Computed values

| Compound | Symmetry | System | Method | Remark | Result |
|---|---|---|---|---|---|
| CuAuSn | R-3m | on the lattice of CuInSn | vdW-DF2 | - | DOS within ~0.2 eV of E_F 0.377 states/eV per atom |
| Pu4As3P | Pm-3m | +1.5% biaxial strain in the (001) plane | HISS | doubtful: the cells may be in different spin or electronic states, so their differences needn't come from the stated change | magnetic moment 2.5 μ_B/atom |
| intermetallic ZrTa₂Al₄ | I4/mmm, no. 139 | - | r²SCAN | - | reflectance at 589 nm 51.91 %; optical constant n at 589 nm 3.468; optical constant n at 193 nm 1.946; optical extinction coefficient at a wavelength of 193 nm 2.657 |
| SnReSe4 | P2/m | - | r²SCAN+rVV10 | - | formation enthalpy -0.3 eV/atom |
| Pt7Ge | Fm-3m | - | PET-OMat-S (machine-learned potential) | - | average volume per atom 16 Å3/atom |
| VNiSi | P63/mmc | - | HSE | - | lowest zone-center optical phonon frequency (negative if imaginary) -49.00 cm⁻¹ |
| BaRu₂AsP | I4mm, no. 107 | - | HSE12s | - | compression modulus 93 GPa |
| SrCaAg₂AsP | P-3m1, no. 164 | (0001)-plane biaxial strain: -1.5% | N12 | - | ΔE vs. the undeformed cell 5.874 meV/atom; half-trace of the in-plane stress tensor (compression negative) -2.858 GPa |